According to DFT (r2SCAN), Mg4Zn3In (P4/mmm) has an absolute value of eQV_zz/h at the indium nucleus of 8.14 MHz and a highest ν_NQR(In) of 1.36 MHz.

At the r2SCAN+rVV10 level, C12H7BrCl2O3S (P-1) shows an absolute value of eQV_zz/h at the bromine nucleus of 560 MHz and a highest ν_NQR(Br) of 281 MHz.

At the r2SCAN+rVV10 level, Ti2TaTe6 (C2/m) shows an absolute value of eQV_zz/h at the tantalum nucleus of 1357 MHz and a highest ν_NQR(Ta) of 288 MHz.

According to DFT (r2SCAN), Li2SrGeSe4 (I-42m) has an absolute value of eQV_zz/h at the strontium nucleus of 7.02 MHz, a highest ν_NQR(Sr) of 1.17 MHz, a Vzz at the Ge nucleus of 0.55 ×10²¹ V/m², an EFG asymmetry parameter η at the Ge site of 0.00, an absolute value of eQV_zz/h at the germanium nucleus of 2.61 MHz and a highest ν_NQR(Ge) of 0.435 MHz.

According to DFT (r2SCAN), LaPt2GaSi (P4/nmm) has an absolute value of eQV_zz/h at the gallium nucleus of 10.9 MHz, a highest ν_NQR(Ga) of 5.44 MHz, a Vzz at the Si nucleus of -2.68 ×10²¹ V/m² and an EFG asymmetry parameter η at the Si site of 0.00.

According to DFT (r2SCAN), InTiSe2 (R3m) has an absolute value of eQV_zz/h at the titanium nucleus of 12.0 MHz and a highest ν_NQR(Ti) of 2.56 MHz.

According to r2SCAN+U+rVV10, Cs2MoBr2Cl4 (I4/mmm) has an absolute value of eQV_zz/h at the molybdenum nucleus of 6.94 MHz, a highest ν_NQR(Mo) of 2.08 MHz, a Vzz at the Br nucleus of 27.8 ×10²¹ V/m², an EFG asymmetry parameter η at the Br site of 0.00, an absolute value of eQV_zz/h at the bromine nucleus of 208 MHz and a highest ν_NQR(Br) of 104 MHz.

According to DFT (r2SCAN), Y2ZnAs (Amm2) has an absolute value of eQV_zz/h at the arsenic nucleus of 40.5 MHz and a highest ν_NQR(As) of 21.0 MHz.